{"formula": "bare Ru(0001) slab", "case": "reaction Mo(NMe2)4 → C8H23MoN4* + H* (by C-H scission; Mo(NMe2)4 = tetrakis(dimethylamido)molybdenum), cell footprint 1.01 nm²", "xc": "r2SCAN+rVV10", "remark": "crowded by its periodic images", "Bader charge of the reacting Ru atom at the transition state [e]": 0.03, "Bader charge of the reacting C atom at the transition state [e]": 0.21, "Bader charge of the reacting H atom at the transition state [e]": -0.04}